Simulation summary

Calculations on orthorhombic Cd₃Se₂S(100) (Cmc2₁, No. 36) with r2SCAN+rVV10 yield a surface energy of 0.45 J m-2. Calculations on monoclinic KNaTiO₃ (C2/c, No. 15) with HSE06 hybrid DFT (remark: without LO-TO splitting) yield an ω_max(Γ) of 820 cm⁻¹. Calculations on orthorhombic ZnAlAsSe (Pmn2₁, No. 31) (temperature: 900, bands: hse06, carriers: holes, doping: 19) with strained cells' levels (r2SCAN, without spin-orbit coupling) yield a deformation potential E_def of the valence band of 2.9 eV. Calculations on tetragonal tetrasulphur dinitride (S₄N₂) (P4₂nm, No. 102) with r2SCAN+rVV10 yield a ΔH_f of 0.42 eV/atom. Calculations on spinel ZnCr2S4 (Fd-3m) with r2SCAN meta-GGA yield a rigidity modulus of 47 GPa and a Young modulus of 121 GPa. Calculations on cubic cobalt digermanide (CoGe₂) (Fm-3m, No. 225) with r2SCAN meta-GGA yield a magnetic moment of 0.00 Bohr magnetons per atom. Calculations on monoclinic Fe₈Co₂Ga(110) (C2/m, No. 12) with r2SCAN meta-GGA yield a surface energy of 2.49 J m-2. With PBEsol, with the gap widened to HSE06's, we obtain for columbite titania an ε_∞ (scissor-corrected to the HSE06 gap) of 6.0 and a static permittivity ε_s (HSE06-corrected band gap) of 68.2.